Computed values

OFR2 gives Ni3Si (Pm-3m, no. 221) a DOS within ~0.2 eV of E_F of 0.559 states/eV per atom and an avg. Fermi velocity v_F of 1.532 10⁵ m/s.
WC gives NbMoGe4 (C2/m, no. 12) a DOS within ~0.2 eV of E_F of 0.320 states/eV per atom.
mTASK gives TiRuPtAl (F-43m, no. 216) a DOS within ~0.2 eV of E_F of 0.781 states/eV per atom and an avg. Fermi velocity v_F of 3.046 10⁵ m/s.
optB86b-vdW predicts that Pb2HgSnS4 (Pmm2) has a DOS within ~0.2 eV of E_F of 0.128 states/eV per atom.
GFN1-xTB (tight binding) predicts that TiS (P-6m2, no. 187) has a DOS within ~0.2 eV of E_F of 2.121 states/eV per atom and an avg. Fermi velocity v_F of 0.600 10⁵ m/s.
HSE06 gives Fe5W3 (R32, no. 155) a DOS within ~0.2 eV of E_F of 0.502 states/eV per atom, a DOS spin polarization near E_F of 33.64 %, a Voigt–Reuss–Hill shear modulus of 70.63 GPa, a VRH Young's modulus of 188.2 GPa, a c11 of 267.5 GPa and a c12 of 117.0 GPa.
HSE06 gives Sc2SiGe (Amm2, no. 38) a DOS within ~0.2 eV of E_F of 0.389 states/eV per atom, an avg. Fermi velocity v_F of 5.755 10⁵ m/s, a Voigt–Reuss–Hill shear modulus of 72.29 GPa, a VRH Young's modulus of 176.1 GPa, a VRH Poisson's ratio of 0.218 and a longitudinal sound velocity v_l (polycrystalline) of 6.838 km/s.
v2-sregTM predicts that Hf2Mo (Cmcm) (+1% uniaxial strain along [010]) has a DOS within ~0.2 eV of E_F of 1.133 states/eV per atom.
HSE06 gives MgPd2Sn (Fm-3m) a DOS within ~0.2 eV of E_F of 0.278 states/eV per atom and an avg. Fermi velocity v_F of 12.11 10⁵ m/s.
LAK predicts that Cu (Fm-3m) has a DOS within ~0.2 eV of E_F of 0.291 states/eV per atom and an avg. Fermi velocity v_F of 11.43 10⁵ m/s.
WC gives WRu3Si4 (R3, no. 146) a DOS within ~0.2 eV of E_F of 0.584 states/eV per atom.
r2SCAN gives La4Cr4SeS (C2/m, no. 12) (remark: not the ground state; doubtful) a DOS within ~0.2 eV of E_F of 0.712 states/eV per atom.